Computed values

Cs2SeN2 (R-3m) / AM05 / electron effective mass m*: 1.24 mₑ